DFT results

bare Rh(111), ordered monolayer of the carboxylic acid C13H23F3O2 (R-COOH → RCOO* + ½ H2, R = 12,12,12-trifluorododecyl), 4.6 molecules per nm², 2 per cell
functional: BEEF-vdW on rev-vdW-DF2 geometries
remark: not checked against measurements
reaction energy per molecule relative to the uncoated surface and gas-phase molecules (negative = favorable): -1.40 eV
φ (uncoated substrate): 5.36 eV

bare Ta(110) substrate, ordered monolayer of the carboxylic acid C7HF5O2 (R-COOH → RCOO* + ½ H2, R = pentafluorophenyl), grafting density 4.35 molecules/nm², 2 per simulation cell
functional: r²SCAN+rVV10 on rev-vdW-DF2 geometries
remark: not checked against measurements; a carboxylate has bent over, and binds through its carbon too
reaction energy per molecule relative to the uncoated surface and gas-phase molecules (negative = favorable): -4.22 eV

bare wurtzite ZnO(10-10), ordered monolayer of the phosphonic acid C6H2F5O3P (R-PO(OH)2 → RPO3H* + H*, R = pentafluorophenyl, H* on a surface anion), grafting density 3.98 molecules/nm², 2 per simulation cell
functional: r²SCAN+rVV10 on rev-vdW-DF2 geometries
remark: not checked against measurements; protons moved, so the layer isn't quite the equation's product
reaction energy per molecule relative to the uncoated surface and gas-phase molecules (negative = favorable): -3.62 eV

bare Au(111) substrate, ordered monolayer of the carboxylic acid C11H5F17O2 (R-COOH → RCOO* + ½ H2, R = 1H,1H,2H,2H-perfluorodecyl), grafting density 3.43 molecules/nm², 1 per simulation cell
functional: r²SCAN+rVV10 on rev-vdW-DF2 geometries
remark: not checked against measurements; without the herringbone reconstruction
reaction energy per molecule relative to the uncoated surface and gas-phase molecules (negative = favorable): -0.69 eV
φ (uncoated substrate): 5.28 eV

bare Cu(100) substrate, ordered monolayer of the thiol C6HF5S (R-SH → RS* + ½ H2, R = pentafluorophenyl), grafting density 3.16 molecules/nm², 2 per simulation cell
functional: optB88-vdW on rev-vdW-DF2 geometries
remark: not checked against measurements; without the metal adatoms that real thiolates bind
reaction energy per molecule relative to the uncoated surface and gas-phase molecules (negative = favorable): -1.79 eV

bare Al(111) substrate, ordered monolayer of the sulfonic acid C4H10O3S (R-SO3H → RSO3* + ½ H2, R = butyl), grafting density 4.15 molecules/nm², 2 per simulation cell
functional: rev-vdW-DF2
remark: not checked against measurements; a thicker slab binds a little more weakly
reaction energy per molecule relative to the uncoated surface and gas-phase molecules (negative = favorable): -2.42 eV
area-normalized reaction energy with respect to the uncoated substrate and the vapor (negative values favorable): -10.0 eV/nm²

pristine GaN(10-10), ordered monolayer of the carboxylic acid C12H22O2 (R-COOH → RCOO* + H*, R = undec-10-enyl, H* on a surface anion), grafting density 4.06 molecules/nm², 2 per simulation cell
functional: BEEF-vdW on rev-vdW-DF2 geometries
remark: not checked against measurements
reaction energy per molecule relative to the uncoated surface and gas-phase molecules (negative = favorable): -3.55 eV

bare TiN(100), ordered monolayer of the sulfonic acid C6H6O3S (R-SO3H → RSO3* + ½ H2, R = phenyl), 3.2 molecules per nm², 2 per cell
functional: r²SCAN+rVV10 on rev-vdW-DF2 geometries
remark: not checked against measurements
reaction energy per molecule relative to the uncoated surface and gas-phase molecules (negative = favorable): -3.34 eV
φ (uncoated substrate): 2.79 eV

pristine (110) surface of rutile TiO2, ordered monolayer of the amine C12H27N (R-NH2 → RNH2*, R = dodecyl), grafting density 3.49 molecules/nm², 2 per simulation cell
functional: r²SCAN+rVV10 on rev-vdW-DF2 geometries
remark: not checked against measurements; sensitive to the slab's thickness
reaction energy per molecule relative to the uncoated surface and gas-phase molecules (negative = favorable): -2.27 eV

pristine RuAl(110), ordered monolayer of the thiol C6HF5S (R-SH → RS* + ½ H2, R = pentafluorophenyl), grafting density 3.19 molecules/nm², 2 per simulation cell
functional: rev-vdW-DF2
remark: not checked against measurements; r2SCAN+rVV10's magnetism here may be an artefact
reaction energy per molecule relative to the uncoated surface and gas-phase molecules (negative = favorable): -2.24 eV
area-normalized reaction energy with respect to the uncoated substrate and the vapor (negative values favorable): -7.1 eV/nm²
φ (uncoated substrate): 4.95 eV

bare Re(0001) substrate, ordered monolayer of the carboxylic acid C9H18O2 (R-COOH → RCOO* + ½ H2, R = octyl), grafting density 4.36 molecules/nm², 2 per simulation cell
functional: optB88-vdW on rev-vdW-DF2 geometries
remark: not checked against measurements
reaction energy per molecule relative to the uncoated surface and gas-phase molecules (negative = favorable): -2.40 eV

bare tetragonal SrTiO3(001), SrO-ended, ordered monolayer of the phosphonic acid C4H11O3P (R-PO(OH)2 → RPO3H* + H*, R = butyl, H* on a surface anion), grafting density 2.2 molecules/nm², 2 per simulation cell
functional: rev-vdW-DF2
remark: not checked against measurements; protons moved, so the layer isn't quite the equation's product; includes a rearrangement of the surface
reaction energy per molecule relative to the uncoated surface and gas-phase molecules (negative = favorable): -3.66 eV
area-normalized reaction energy with respect to the uncoated substrate and the vapor (negative values favorable): -8.1 eV/nm²

bare β-Mo2N(001), ordered monolayer of the carboxylic acid C19H38O2 (R-COOH → RCOO* + ½ H2, R = octadecyl), grafting density 5.54 molecules/nm², 1 per simulation cell
functional: r²SCAN+rVV10 on rev-vdW-DF2 geometries
remark: not checked against measurements; r2SCAN+rVV10's magnetism here may be an artefact; the uncoated surface has a lower, rebuilt form
reaction energy per molecule relative to the uncoated surface and gas-phase molecules (negative = favorable): -4.05 eV

bare Co(0001) substrate, ordered monolayer of the alcohol C12H26O (R-OH → RO* + ½ H2, R = dodecyl), grafting density 3.81 molecules/nm², 1 per simulation cell
functional: r²SCAN+rVV10 on rev-vdW-DF2 geometries
remark: not checked against measurements
reaction energy per molecule relative to the uncoated surface and gas-phase molecules (negative = favorable): -1.81 eV
φ (uncoated substrate): 5.12 eV

bare monoclinic HfO2(001), ordered monolayer of the sulfonic acid C10H5F17O3S (R-SO3H → RSO3* + H*, R = 1H,1H,2H,2H-perfluorodecyl, H* on a surface anion), 1.9 molecules per nm², 1 per cell
functional: rev-vdW-DF2
remark: not checked against measurements; the surface may rebuild to a lower form; includes a rearrangement of the surface
reaction energy per molecule relative to the uncoated surface and gas-phase molecules (negative = favorable): -3.81 eV
area-normalized reaction energy with respect to the uncoated substrate and the vapor (negative values favorable): -7.2 eV/nm²

pristine AlN(10-10), ordered monolayer of the amine C4H11N (R-NH2 → RNH2*, R = butyl), grafting density 2.59 molecules/nm², 2 per simulation cell
functional: rev-vdW-DF2
remark: not checked against measurements; protons moved, so the layer isn't quite the equation's product
reaction energy per molecule relative to the uncoated surface and gas-phase molecules (negative = favorable): -2.91 eV
area-normalized reaction energy with respect to the uncoated substrate and the vapor (negative values favorable): -7.5 eV/nm²

bare Ir(111) substrate, ordered monolayer of the carboxylic acid C12H24O3 (R-COOH → RCOO* + ½ H2, R = 11-hydroxyundecyl), grafting density 4.49 molecules/nm², 2 per simulation cell
functional: BEEF-vdW on rev-vdW-DF2 geometries
remark: not checked against measurements; a thicker slab probably binds a little more strongly
reaction energy per molecule relative to the uncoated surface and gas-phase molecules (negative = favorable): -1.13 eV

Si(110):H (1 H per topmost Si), ordered monolayer of the alkyne C8H6 (Si-H* + R-C≡CH → Si-CH=CHR*, R = phenyl), grafting density 4.79 molecules/nm², 2 per simulation cell
functional: r²SCAN+rVV10 on rev-vdW-DF2 geometries
remark: not checked against measurements
reaction energy per molecule relative to the uncoated surface and gas-phase molecules (negative = favorable): -2.55 eV

bare WC(0001), ending in W, ordered monolayer of the carboxylic acid C9H18O2 (R-COOH → RCOO* + ½ H2, R = octyl), grafting density 5.47 molecules/nm², 2 per simulation cell
functional: r²SCAN+rVV10 on rev-vdW-DF2 geometries
remark: not checked against measurements
reaction energy per molecule relative to the uncoated surface and gas-phase molecules (negative = favorable): -2.70 eV
φ (uncoated substrate): 5.15 eV

bare β-Ga2O3(010), ordered monolayer of the phosphonic acid C6H7O3P (R-PO(OH)2 → RPO3H* + H*, R = phenyl, H* on a surface anion), grafting density 4.37 molecules/nm², 3 per simulation cell
functional: r²SCAN+rVV10 on rev-vdW-DF2 geometries
remark: not checked against measurements; the uncoated surface has a lower, rebuilt form; protons moved, so the layer isn't quite the equation's product
reaction energy per molecule relative to the uncoated surface and gas-phase molecules (negative = favorable): -3.82 eV

pristine NiAl(110), ordered monolayer of C6H6O (R-OH → RO* + ½ H2, R = phenyl), grafting density 4.33 molecules/nm², 2 per simulation cell
functional: BEEF-vdW on rev-vdW-DF2 geometries
remark: not checked against measurements
reaction energy per molecule relative to the uncoated surface and gas-phase molecules (negative = favorable): -0.96 eV
φ (uncoated substrate): 4.89 eV

bare Pt(111) substrate, ordered monolayer of the phosphonic acid C8H19O3P (R-PO(OH)2 → RPO3H* + ½ H2, R = octyl), grafting density 5 molecules/nm², 1 per simulation cell
functional: BEEF-vdW on rev-vdW-DF2 geometries
remark: not checked against measurements; includes a rearrangement of the surface
reaction energy per molecule relative to the uncoated surface and gas-phase molecules (negative = favorable): -0.64 eV

hydroxylated α-Al2O3(0001) slab with 15.3 bridging OH per nm² of surface, ordered monolayer of the aminosilane C15H36N2Si (O-H* + R-SiMe2(NMe2) → O-SiMe2R* + HNMe2, R = 11-aminoundecyl), grafting density 3.41 molecules/nm², 2 per simulation cell
functional: rev-vdW-DF2
remark: not checked against measurements
reaction energy per molecule relative to the uncoated surface and gas-phase molecules (negative = favorable): -0.18 eV
area-normalized reaction energy with respect to the uncoated substrate and the vapor (negative values favorable): -0.6 eV/nm²

bare Ni(111) substrate, ordered monolayer of the carboxylic acid C9H18O2 (R-COOH → RCOO* + ½ H2, R = octyl), grafting density 4.81 molecules/nm², 1 per simulation cell
functional: optB88-vdW on rev-vdW-DF2 geometries
remark: not checked against measurements
reaction energy per molecule relative to the uncoated surface and gas-phase molecules (negative = favorable): -1.87 eV